First-principles data

At the DFT-HSE06 level, Ga on Si's site next to a vacancy of Si in diamond cubic Si (Fd-3m) (charge 0, spin 1/2, about Cs symmetry, nucleus: Si with 4 Si at 2.36 Å, 5.92 Å from the atom with the most spin) (remark: the isotropic part lacks core polarization) shows a smallest-magnitude principal value of the ²⁹Si hyperfine tensor of -8.84 MHz, an intermediate-magnitude principal value of the ²⁹Si hyperfine tensor of -9.24 MHz and a ²⁹Si principal hyperfine coupling constant of largest magnitude of -13.8 MHz.